Simulation summary

| Formula | Symmetry | Theory | Result |
|---|---|---|---|
| NaAgTcF6 | #163 | r2SCAN | electron mass (in the ab plane) 43 m_e; electron mass (along c) 20 m_e |
| Pb2NbO2(SeO3)2Cl | P21 | r2SCAN shifted to the HSE06 gap | refractive index at 589 nm (at 13° from a) 2.02; refractive index at 589 nm (at 35° from c) 2.15; refractive index at 589 nm (along b) 2.16 |
| Y6As5 | #12 | r2SCAN+rVV10 | permittivity at 633 nm (ε1) 9.3; permittivity at 633 nm (ε2) 8.8 |
| La2PuS5 | #62 | r2SCAN | nearest neighbours (Pu–S) 2.70 Å; nearest neighbours (La–S) 2.97 Å |
| Ba6PS4 | Cmcm | r2SCAN+rVV10 | nearest neighbours (Ba–S) 3.13 Å; nearest neighbours (Ba–P) 3.26 Å |
| La5Ru2Ir | #140 | r2SCAN | wavelength (dip in reflectance) 390 nm; reflectance (dip in reflectance) 55 % |
| Y8SiP3Te4 | R-3m | r2SCAN+rVV10 | mean Bader charge (Y) 1.75 e; mean Bader charge (Si) -2.19 e; mean Bader charge (P) -2.05 e; mean Bader charge (Te) -1.41 e |
| Sr3Ag2Bi4 | #12 | r2SCAN+rVV10 | elastic constant (C46) 7.8 GPa |